With DFT (r2SCAN), we obtain for Si3Ge in the P-4m2 structure with 12.5% As occupancy of the Ge sublattice (1.5×10²¹ cm⁻³) (chemically ordered alloy, periodic neutral impurities, r2SCAN lattice of the undoped host, spin-orbit coupling neglected) (remark: not checked against measurements) a valence-band shift ΔE_v relative to the undoped crystal, aligned at the host cores of -0.108 eV, a retained spectral weight at the valence band maximum (VBM) of 98 %, a fraction of the valence band edge state on arsenic of 2.8 %, a host-core-aligned shift of the conduction band minimum (CBM) with doping of -0.207 eV, a retained spectral weight at the conduction band minimum (CBM) of 91 % and a projection of the CBM state onto As of 9.7 %.